Compound  System  Theory  Remark  IR intensity per cell summed over both in-plane directions [km/mol]
α-cristobalite SiO2(101) with 4.9 single silanols per nm²  band of the antisymmetric Si-O stretch of O bonded to two Si (one mode per cell) at the reacting site before the step O-SiMe3* + SiCl4 → O-SiCl3* + SiMe3Cl (earlier: SiMe3(NMe2) binds at O-H and loses NMe2 as HNMe2), 1.6 nm² cell  PBEsol  not checked against measurements; rough, from few k-points  12